First-principles data

compound	space group	system	lab value	method	remark	result
Li3BiSe3S	Cm, monoclinic	-	-	RS-DDH	-	calculated smallest direct gap 1.764 eV
NbTi3CN3	P3m1, trigonal	-	-	PET-OMat-S (machine-learned potential)	-	bulk modulus 249 GPa
In2Al2NSb3	P3m1, trigonal	-	-	r²SCAN	-	lowest optical phonon at the zone centre (negative if imaginary) 31.13 cm⁻¹
NbIrCo2	P4/mmm, tetragonal	biaxially strained by -1.6% in the (110) plane	-	LDA	-	volume 12.3 Å³/atom
Mg2HgZn2Te5	R3m, rhombohedral	-	-	HSE06	-	calculated band gap 1.48 eV
ordered MgSe0.6Te0.4	Imm2, orthorhombic	-	-	r²SCAN	-	lowest optical phonon at the zone centre (negative if imaginary) 45.34 cm⁻¹
tetragonal SrRuO3	I4/mcm, tetragonal	uniaxial strain ε = +2% along [001]	unstrained SrRuO3 (orthorhombic perovskite, Pnma): saturation moment per atom = 0.28 μB	PBEsol	-	magnetic moment 0.33 μB/atom
ScHfP2	I41/amd, tetragonal	-	-	PET-OMAD-S (machine-learned potential)	without LO-TO splitting	highest zone-center phonon 364 cm-1
C3IN	P21/m, monoclinic	at 1.5 GPa	-	r2SCAN+D3(BJ)	-	volume 18.7 Å³/atom
W3ZrTi2N6	P4/mmm, tetragonal	-	-	r²SCAN	-	density 11.13 g/cm³; mean distance to the nearest neighbour 2.122 Å; lattice constant a 3.070 Å; lattice constant c 13.02 Å; mean distance from the W site to its 6 nearest neighbours 2.171 Å
Sr2CaO3	P-3m1, trigonal	-	-	r²SCAN	-	lattice constant a 3.569 Å; lattice constant c 8.763 Å; density 4.523 g/cm³; mean distance to the nearest neighbour 2.511 Å; shortest distance from Ca to its first shell of neighbours 2.465 Å; longest distance from Ca to its first shell of neighbours 2.465 Å
ZnAl4As4S	R3m, rhombohedral	-	-	r²SCAN	-	hole mass (harmonic mean over directions) 0.338 m_e
Ta2W2Co	I4/mmm, tetragonal	-	-	HSE06	not the ground state	magnetic moment 0.36 μB/atom
NbRuSb half-Heusler	-	biaxially strained by -3.6% in the (001) plane	-	PBEsol	-	energy relative to the unstrained cell 46.95 meV/atom; mean in-plane stress, positive in tension -11.01 GPa
Sn2PbSi	P3m1, trigonal	at 3 GPa	-	HSE06	-	density of states within about 0.2 eV of the Fermi level 0.103 states/eV per atom
ZnTa2O6	P42/mnm, tetragonal	uniaxial strain ε = -3% along [001]	unstrained ZnTa2O6 (Pbcn): band gap = 4.36 eV	TASK	-	calculated smallest direct gap 4.011 eV